First-principles data

- tetragonal Li₆SiWO₈ [P4̄2m, no. 111]: r2SCAN calculated smallest valence-to-conduction band gap at the same k-point 0.732 eV